DFT results

otherwise H-saturated Ge(110) surface, gain peak (mostly the Si-H stretch of SiH3 bonded to Si) in the infrared difference spectrum (after less before, reacting groups only, field normal to the surface, 20 cm-1 line width) of the step Si2H6(g) → Si2H5* + H* (at two bonded surface atoms (bare Ge and bare Ge)), lateral cell size 1.4 nm² by r2SCAN+rVV10 (remark: the product may have lower forms) → ω_harm 2196 cm-1